First-principles data

| Compound | Symmetry | System | Theory | Result |
|---|---|---|---|---|
| ZrSnSi₂O₈ | I4̄, No. 82 | (001)-plane biaxial strain: -3% | rigid-ion Morse (force field) | volume per atom 9.7 Å^3/atom |
| ordered Ba₀.₂₅Ca₀.₇₅GeO₃ | Pm, No. 6 | biaxially strained by -3.6% in the (100) plane, cell otherwise fixed | LC-ωPBE | calculated band gap 9.60 eV |
| C₂H₇N₃O₂ | P1̄, No. 2 | pressurized to 4 GPa | HISS | calculated minimum direct energy gap 5.483 eV; hole effective mass (harmonic mean over directions) 2.432 m₀ |
| U₂N₂Te | I4/mmm, No. 139 | - | PBEsol+SOC | magnetization M 0.67 μ_B/atom |
| TaNbVWTe₈ | Cm, No. 8 | - | r2SCAN | magnetization M 0.14 μ_B/atom |
| LiScNbCoCu₂Al₃ | Pm, No. 6 | - | r2SCAN | density of electronic states g(E) within roughly 0.2 eV on either side of the Fermi level 0.699 states/eV per atom; modulus of rigidity (Hill average) 46.21 GPa; Hill-averaged Young's modulus 120.9 GPa; polycrystalline Poisson's ratio ν (Hill average) 0.308; polycrystalline longitudinal sound velocity 5.755 km s⁻¹; transverse elastic wave velocity in the polycrystal 3.029 km s⁻¹ |
| In₂Al₃N₃P₂ | R3m, No. 160 | under uniaxial strain of +3% in the [0001] direction | SCAN+rVV10 | density of electronic states g(E) within roughly 0.2 eV on either side of the Fermi level 0.083 states/eV per atom |
| Ti₄WCu₃ | P4/mmm, No. 123 | - | WC | density of electronic states g(E) within roughly 0.2 eV on either side of the Fermi level 0.972 states/eV per atom; spin polarization near the Fermi level 0.72 %; maximum site-projected spin moment 0.600 Bohr magnetons |
| HfFe₅ | F4̄3m, No. 216 | - | PBEsol+DMFT | largest screened d-shell local moment in the paramagnetic phase 2.314 Bohr magnetons; largest instantaneous d-shell magnetic moment 2.643 Bohr magnetons |
| La₂Rh₃Cd | R3̄m, No. 166 | - | PBEsol | calculated band gap 0.00 eV |
| Mn₂CoGa | P4/mmm, No. 123 | - | PBEsol | enthalpy of formation -0.05 eV atom⁻¹ |
| W₂TiSi₂C₅ | P3m1, No. 156 | - | PET-OMat-S (machine-learned potential) | enthalpy of formation 0.20 eV atom⁻¹ |